Task: estimate the r2SCAN meta-GGA result for PuB2 (space group P6/mmm).
Answer: largest atom-resolved magnetic moment 4.21 μB, spontaneous magnetization 0.00 T, absolute spin polarisation at the Fermi level 0.00 % and ferromagnetic stabilization energy relative to the lowest competing magnetic order -122 meV per magnetic atom

Task: estimate the r²SCAN+rVV10 result for AgNa2Sb (space group Cmcm, #63).
Answer: E_f -0.42 eV per atom

Task: estimate the GGA-PBEsol result for AuOs2Sb3Zr3 (space group Imm2, #44).
Answer: shear modulus of elasticity 64 GPa and tensile modulus 167 GPa

Task: estimate the r2SCAN meta-GGA result for GaInS2Se3 (space group Cc, #9).
Answer: total magnetic moment per atom 0.00 μB/atom

Task: estimate the r²SCAN+rVV10 result for the (110) surface of ScIr3B (space group Pm-3m).
Answer: vacuum work function 4.72 eV

Q: What does r2SCAN meta-GGA give for a (113)-oriented BaO6Ru3 surface (space group Cmcm, #63)?
A: The specific surface energy is 1.07 J m⁻².

Q: What does r2SCAN meta-GGA give for Ag3Se4Ta (space group P-43m, #215) (carriers: holes, per-atom: 0.05)?
A: The superconducting critical temperature Tc at a hole concentration of 0.05 per atom in r2SCAN is 0.0 K, the superconducting Tc from an anisotropic r2SCAN calculation at a hole concentration of 0.05 per atom is 0.0 K, the EPC constant λ at a p-type doping level of 0.05 holes/atom (r2SCAN) is 0.19 and the logarithmic average phonon frequency ω_log at 0.05 holes per atom in r2SCAN is 7.2 meV.

Q: What does r2SCAN meta-GGA give for BeMgS2 (space group Pca2_1, #29)?
A: The cell volume per atom is 18.2 A^3/atom.

Q: What does r2SCAN meta-GGA give for a (10-14)-oriented ScSe2Y surface (space group R-3m, #166)?
A: The vacuum work function is 2.89 eV.

Q: What does GGA-PBEsol give for MgHfNbN3 (space group Imm2)?
A: The computed band gap is 0.00 eV.

Task: estimate the r2SCAN meta-GGA result for AlZr5 (space group P-6m2, #187).
Answer: cell volume per atom 22.1 A^3/atom

Q: What does r2SCAN meta-GGA give for Co2GaTa (space group Fm-3m, #225)?
A: The computed band gap is 0.00 eV.

Q: What does Boltzmann transport with scattering in proportion to the density of states (r²SCAN's bands fitted to HSE06's, with spin-orbit coupling) give for GeSbSe (space group Pnna, #52) (temperature: 600, bands: hse06, doping: 19)?
A: The Seebeck coefficient at 600 K and an electron concentration of 10¹⁹ cm⁻³ (scattering rate proportional to the DOS) is -203 μV/K and the Seebeck coefficient α at nh = 10¹⁹ cm⁻³ and T = 600 K with relaxation time τ ∝ 1/DOS is 443 μV/K.

Task: estimate the r²SCAN+rVV10 result for Cs3TaTe4 (space group Pnma, #62) (spin-unpolarized).
Answer: cell volume per atom 46.0 A^3/atom

Q: What does r2SCAN meta-GGA give for In3S4 (space group Fd-3m, #227)?
A: The E_f is -0.68 eV per atom.

Q: What does r2SCAN meta-GGA give for Cd4O5Tl (space group R-3m, #166)?
A: The cell volume per atom is 13.6 A^3/atom.